{"formula": "isolated neutral Cd–Hg atom pair", "case": "lowest electronic state found, head-on collision, by centre-of-mass energy", "xc": "scalar-relativistic CCSD(T)", "remark": "not checked against measurements", "distance of closest approach (at 1 eV) [Å]": 2.420, "distance of closest approach (at 3 eV) [Å]": 2.145, "distance of closest approach (at 10 eV) [Å]": 1.847, "distance of closest approach (at 30 eV) [Å]": 1.579, "distance of closest approach (at 100 eV) [Å]": 1.285, "distance of closest approach (at 300 eV) [Å]": 1.019}
{"formula": "isolated neutral Tc–Te atom pair", "case": "lowest electronic state found, head-on collision, by centre-of-mass energy", "xc": "scalar-relativistic Hartree-Fock", "remark": "not checked against measurements", "distance of closest approach (at 1 eV) [Å]": 2.121, "distance of closest approach (at 3 eV) [Å]": 2.013, "distance of closest approach (at 10 eV) [Å]": 1.800, "distance of closest approach (at 30 eV) [Å]": 1.551, "distance of closest approach (at 100 eV) [Å]": 1.246, "distance of closest approach (at 300 eV) [Å]": 0.971}
{"formula": "an isolated pair of neutral Na and Cs atoms", "case": "lowest electronic state found, head-on collision, by centre-of-mass energy", "xc": "scalar-relativistic r2SCAN", "remark": "not checked against measurements", "distance of closest approach (at 1000 eV) [Å]": 0.525}
{"formula": "isolated neutral Ge–Mo atom pair", "case": "lowest electronic state found, head-on collision, by centre-of-mass energy", "xc": "scalar-relativistic CCSD(T)", "remark": "not checked against measurements", "distance of closest approach (at 1000 eV) [Å]": 0.616}